First-principles data

- Hg₃GaBr₄ (space group P1̄): r2SCAN+rVV10 crystallographic density Dx 6.91 g/cm3, formation energy with respect to competing phases 7 meV/atom, cohesive energy 1.99 eV atom⁻¹
- LiLaAu₄O₈ (space group I4̄): DFT-r2SCAN crystallographic density Dx 9.49 g/cm3, formation energy with respect to competing phases -25 meV/atom, cohesive energy 4.11 eV atom⁻¹
- Li₂BeSi (space group P6₃/mmc): DFT-PBE crystallographic density Dx 1.53 g/cm3, formation energy with respect to competing phases -7 meV/atom, cohesive energy 3.08 eV atom⁻¹, density of states at the Fermi energy 0.10 per eV per atom
- GaSbO₃ (space group R3̄): r2SCAN+D4 crystallographic density Dx 5.40 g/cm3
- Mg₂PCl (space group Pna2₁): r2SCAN+rVV10 crystallographic density Dx 1.95 g/cm3, formation energy with respect to competing phases 196 meV/atom, cohesive energy 3.27 eV atom⁻¹
- Ho₆Ir₂Au (space group P6̄): DFT-r2SCAN crystallographic density Dx 11.98 g/cm3, formation energy with respect to competing phases 55 meV/atom, density of states at the Fermi energy 0.88 per eV per atom
- Ti₃Nb₆Se (space group Cmcm): r2SCAN+rVV10 crystallographic density Dx 7.46 g/cm3, cohesive energy 6.05 eV atom⁻¹, density of states at the Fermi energy 1.095 per eV per atom
- CsFeO2 (space group Ima2): r2SCAN+U crystallographic density Dx 4.93 g/cm3, formation energy with respect to competing phases -106 meV/atom
- TlBaLuF6 (space group P-6): DFT-r2SCAN crystallographic density Dx 7.58 g/cm3, formation energy with respect to competing phases 51 meV/atom, cohesive energy 5.27 eV atom⁻¹
- Cs₂LuInCl₆ (space group I4/m): r2SCAN+rVV10 crystallographic density Dx 3.81 g/cm3, cohesive energy 3.91 eV atom⁻¹
- Li3MgNbO5 (space group P-1): r2SCAN+U crystallographic density Dx 3.87 g/cm3
- C₆H₁₆NBr (space group P2₁): r2SCAN+rVV10 crystallographic density Dx 1.44 g/cm3, formation energy with respect to competing phases 50 meV/atom, cohesive energy 4.01 eV atom⁻¹
- Ba₂BiTaO₆ (space group R3̄): DFT-r2SCAN crystallographic density Dx 8.01 g/cm3, formation energy with respect to competing phases 10 meV/atom, cohesive energy 5.91 eV atom⁻¹
- RbGeF₃ (space group R3m): DFT-PBE crystallographic density Dx 3.39 g/cm3, cohesive energy 4.02 eV atom⁻¹
- CaFe₃O₆ (space group C2/m): DFT-r2SCAN crystallographic density Dx 4.17 g/cm3, formation energy with respect to competing phases 116 meV/atom, cohesive energy 5.18 eV atom⁻¹
- Ca₃YSb₃ (space group Cc): r2SCAN+rVV10 crystallographic density Dx 4.64 g/cm3, cohesive energy 4.06 eV atom⁻¹